We ran r²SCAN on HSE06 geometries on Zn_Ga–Zn_Ga in InGaZnO4 in P2/m, No. 10 (row-ordered Ga/Zn, charge state +1, S = 3/2, approximate Cs symmetry) and found that its net spin on all the Ga atoms is -0.02 electrons, its net spin on all the In atoms is -0.02 electrons, its net spin on all the O atoms is 2.80 electrons and its net spin on all the Zn atoms is 0.23 electrons. We ran DD-PBE0 on HSE06 geometries on N_i–N_i in GaN (+1 charge state, S = 1/2, symmetry close to C1) and found that its net spin on all the Ga atoms is 0.07 electrons and its net spin on all the N atoms is 0.93 electrons. When V_Ga–Ge_Ga in monoclinic Ga2O3 (charge 0, spin 1, on the Ga site with 4 O at a mean 1.84 Å and the Ga site with 4 O at a mean 1.84 Å, about C2h symmetry) is calculated with DD-PBE0 on HSE06 geometries, the net spin on all the Ga atoms is -0.03 electrons, the net spin on all the Ge atoms is 0.00 electrons and the net spin on all the O atoms is 2.03 electrons.